1. ThPtSn in F-43m, (100) surface, ending in half a plane of Pt over ThSn: r²SCAN theoretical gap at face 0.15 eV